Calculated properties

Formula  Symmetry  Case  Method  Remark  Result
the aqueous oxidation of the Si-Si bond of SiH(OH)-Si on an edge of a ten-atom cage cut from silicon and capped with H, as on a (100) face (a cluster model of silicon) by H2O2 with NH3  -  3 further explicit waters, etchant at 1 mol/L, its parts already together, multistep oxidation  B3LYP-D4/C-PCM  this method missed its lab check  ΔG at 25 °C from the lower to the upper of the two points defining the ωB97M-V barrier 57.8 kJ/mol
Si(110), with one H on each top Si atom  -  etch step (*Si)(*SiH)Si(OH)2 + H2O(g) + NH3(g) → (*Si)Si(OH)3 + *SiH2 + NH3(g) (H2O breaking the Si-Si chain bond, with NH3 as the proton's relay; once the site has reacted with 1 H2O), 1.25 nm² cell  r2SCAN+rVV10  not checked against measurements; other bonds change too  energy of the separated products relative to the separated reactants -0.34 eV; reaction energy from separated reactants to adsorbed products -0.48 eV; desorption energy E_des of the volatile product 0.13 eV
beta-Si3N4  P63/m  Ir on Si's site, charge -1, spin 1, about Cs symmetry, nucleus: N with 2 Si at 1.66 Å and 1 Ir at 2.03 Å, 2.03 Å from the atom with the most spin, mean of 2 alike  HSE06  the ground state is unsure  ¹⁴N isotropic hyperfine coupling constant 6.84 MHz; dipolar hyperfine coupling T of ¹⁴N (A∥ = A_iso + 2T) 2.15 MHz; quadrupolar coupling constant CQ for nitrogen-14 -1.88 MHz; quadrupolar asymmetry parameter ηQ 0.40; net unpaired spin inside the atomic Voronoi polyhedron 0.147 electrons; site-projected net spin of s character (PAW sphere) 0.006 electrons
amorphous oxide with a metal composition of In:Ga:Zn = 10:1:1  -  O atom (bonded to 3 In; to 2 In and 1 Ga without the defect; 3.82 Å from the defect) at interstitial H (charge +1; as a hydroxyl; nearest metals In at 2.5 Å, In at 2.6 Å, In at 2.6 Å, In at 2.8 Å and In at 3.1 Å)  r2SCAN  such values missed their lab check; a learned potential made the glass; includes a lasting rearrangement of the glass  oxygen-17 quadrupolar coupling C_Q -5.18 MHz; ηQ 0.89
ordered Ga0.25Al0.75P  P-43m, #215  Ge replacing Ga (GeGa), atomically ordered alloy  HSE06  this method missed its lab check on levels  free-to-bound emission linewidth at 300 K (hole capture in charge state 0) 0.22 eV
bare TiO2 anatase (101) surface  -  surface Ti atom (bonded to 5 O and H; 0.8 Å below the adsorbate-free surface's top heavy atom) beside intact adsorbed SiH3(NiPr2), adsorbate coverage of 0.86 per nm²  HSE06 ΔSCF on r2SCAN+rVV10 geometries  its lab check passed, but had no case like this; less sure, as electrons probably drifted into a level that the hole pulls down; less sure for a transition metal in a compound  Ti 2p3/2 binding energy shift relative to the substrate peak -0.22 eV
amorphous oxide of In and Ga in the atomic ratio 3:1  -  In atom (bonded to 5 O; 3.85 Å from the defect) at an O vacancy with one H 2.3 Å away (charge -1; as H on metal; the missing O was bonded to 4 In; the metals nearest to the vacant site are Ga at 1.6 Å, In at 2.2 Å, In at 2.3 Å, In at 2.6 Å and In at 3.7 Å)  LAK on r2SCAN geometries  such values missed their lab check, which had only other elements; a learned potential made the glass; it may ionize in a larger cell; metals trap two of the electrons, and in HSE06 such forms are almost never as stable as charge +1; the sign means little, as η is near 1  ¹¹⁵In C_Q -230 MHz
monoclinic arsenic triselenide  P2_1/c, #14  Mn interstitial defect (Mn(i))  r2SCAN+rVV10 with HSE06 band edges  a lower state may be missing; a further charge may be stable  maximum stable charge state, q_max 2 e
α-cristobalite SiO2(101) surface with 4.9 single silanol groups per nm²  -  band of the O-H stretch of weakly hydrogen-bonded OH bonded to Si (2 modes per cell) at the reacting site before the step O-SiMe3* + [AlMe2(OiPr)]2 → O-Al2Me3(OiPr)2* + SiMe4 (earlier: SiMe3(NMe2) binds at O-H and loses NMe2 as HNMe2), 1.6 nm² supercell  PBEsol  such values missed their lab check in r2SCAN+rVV10  intensity-weighted harmonic frequency ΣI_iω_i/ΣI_i 3570 cm⁻¹
wurtzite GaN  P63mc  Li on Ga's site, neutral, 2 unpaired electrons, averaged over directions  HSE06 (partly with r2SCAN force constants) + T-matrix and Boltzmann transport  the same calculation in r2SCAN missed its lab check; leaves out scattering by the defect's spin or reorientation; the change in the bonds probably reaches beyond the atoms calculated; from a small supercell, whose images affect the defect strongly; rough, as its distortion may be an artifact of one k-point  defect density required to reduce the lattice thermal conductivity by 10% at 300 K 3.9e+18 cm^-3; defect density required to reduce the lattice thermal conductivity by 50% at 300 K 5.2e+19 cm^-3
rock-salt AlN co-doped with 4.17 at.% Li and 8.33 at.% Hf (cation basis)  -  stress-free, Al42Hf4Li2N48 SQS supercell, one configuration  HSE06 on r2SCAN+rVV10 geometries  this method missed its lab check  calculated bandgap energy (counting any defect levels) 3.20 eV
bare W(110) slab  -  C atom (bonded to H, 2 C and Mg; one of 2 alike) of intact adsorbed MgCp2, adsorbate coverage of 0.88 per nm²  RPBE ΔSCF on r2SCAN+rVV10 geometries  not checked against measurements; partly dissociated, with a bond stretched by over 18%  core-level C 1s binding-energy shift (relative to C bonded to H, 2 C and Mg in gaseous MgCp2, after adding the adsorbate-free surface's work function) -0.93 eV
elementary step Ru(CH3CH(CH2)CH3)Cl(CO)3* + H* → RuCl(CO)3* + CH3CH(CH3)CH3* over RuAl(110) with mixed Al/Ru termination  -  -  rev-vdW-DF2  this method missed its lab check; a ligand is bound by another atom than usual; a much lower path may exist  barrier height from the separately adsorbed reactants 1.65 eV
a 5-atom Co cluster on bare AlN(10-10)  -  lowest form found, unreacted with the surface  r2SCAN+rVV10  this method missed its lab check; the program warned about an electronic state; the reference is hcp Co, though this method puts fcc lower  excess energy per atom relative to the bulk metal 1.35 eV
reactant complex (RC) for the abstraction RhH(PF3)4(g) + CH3(g) → Rh(PF3)4(g) + CH4(g)  -  doublet spin state  ωB97X-D3(BJ)  -  ΔS(298 K, 1 bar) relative to separated reactants -112.2 J/(mol K); net Hirshfeld charge on the first reactant moiety 0.00 e; total spin population on the atoms of the first reactant 0.07
hexagonal La2O3  P-3m1  vacancy of La next to interstitial H, charge -2, C1 but nearly Cs symmetry, atom: the defect's H, with 1 O as neighbours  r2SCAN  -  largest wavenumber from the one-atom partial Hessian (rest of the lattice frozen) 3618 cm⁻¹; Einstein wavenumber along the intermediate principal axis (all other atoms fixed) 605 cm⁻¹; Einstein wavenumber along the softest principal axis (all other atoms fixed) 510 cm⁻¹